Formula  Space group  Case  Method  Remark  Result
Mn2Ta2O7  C2/m  (010) surface, 8.9 Å film  DFT-HSE06  not the ground state  ⟨dNN⟩ 1.892 Å; separation of the film's two opposite outermost atomic planes 7.741 Å; shortest interatomic distance 1.830 Å
rhombohedral YNiCuZn  R3m  -  PET-OMat-S (machine-learned potential)  -  elastic stiffness c44 25.79 GPa; VRH Poisson's ratio 0.322; vL (polycrystal) 4.278 km/s; aggregate shear-wave velocity VS 2.190 km/s; Debye temperature from elastic wave velocities 283.6 K
trigonal CaZn2O3  P3m1  Ga_Zn defect (site 2 of 2), 1-in-8 replacement  DFT-r2SCAN  -  cell length a 3.392 Å; c 8.302 Å; ⟨d⟩ from the doped site to its 4 NNs 1.920 Å; relative change in volume per atom 1.097 %
monoclinic Cd2ZnTe3  C2  (1 0 0) slab, slab thickness = 6.7 Å  DFT-HSE06  -  surface energy 0.26 J/m²